Simulation summary

gaseous Co(SiCl3)(CO)2⁺, doublet, cation of: dicarbonyl(trichlorosilyl)cobalt / ωB97X-D3(BJ) / Hirshfeld charge on the Co atom: 0.17 e / Hirshfeld charge on the trichlorosilyl ligand: 0.44 e / least positive Hirshfeld charge on one carbonyl ligand: 0.17 e / most positive Hirshfeld charge on one carbonyl ligand: 0.21 e / Hirshfeld spin population on the Co atom: 1.18 / Hirshfeld spin population on the trichlorosilyl ligand: -0.14
gaseous CoCp(CO)(PH3)⁻, doublet, anion of: carbonyl(cyclopentadienyl)(phosphine)cobalt / ωB97X-D3(BJ) / Hirshfeld charge on the Co atom: -0.12 e / Hirshfeld charge on the cyclopentadienyl ligand: -0.49 e / Hirshfeld charge on the carbonyl ligand: -0.34 e / Hirshfeld charge on the phosphine ligand: -0.05 e / Hirshfeld spin population on the Co atom: 1.18 / Hirshfeld spin population on the cyclopentadienyl ligand: 0.12
gaseous CoF2(OH), name: difluoro(hydroxo)cobalt / ωB97X-D3(BJ) / Hirshfeld charge on the Co atom: 0.65 e / Hirshfeld charge on each F atom: -0.26 e / Hirshfeld charge on the hydroxo ligand: -0.12 e / Hirshfeld spin population on the Co atom: 3.07 / Hirshfeld spin population on each F atom: 0.26 / Hirshfeld spin population on the hydroxo ligand: 0.40
gaseous Co(allyl)(CO)3⁺, doublet, cation of: (allyl)tricarbonylcobalt / ωB97X-D3(BJ) / Hirshfeld charge on the Co atom: 0.13 e / Hirshfeld charge on the allyl ligand: 0.33 e / Hirshfeld charge on each carbonyl ligand: 0.18 e / Hirshfeld spin population on the Co atom: 1.07 / Hirshfeld spin population on the allyl ligand: -0.11 / lowest Hirshfeld spin population on one carbonyl ligand: 0.00